Within hybrid DFT (HSE06), the lutetium–copper complex (Lu_Hf–Cuᵢ) in monoclinic hafnium oxide [P2₁/c] (charge -1, spin 1/2, about C1 symmetry, nucleus: Lu with 7 O at 2.20 to 2.31 Å and 1 Cu at 2.64 Å, part of the defect, 2.64 Å from the atom with the most spin) (remark: this charge is never the stable one; the isotropic part lacks core polarization) is found to have a ¹⁷⁵Lu isotropic hyperfine coupling constant A_iso of -2.17 MHz and an anisotropic ¹⁷⁵Lu hyperfine constant b (A∥ = a + 2b) of -0.29 MHz.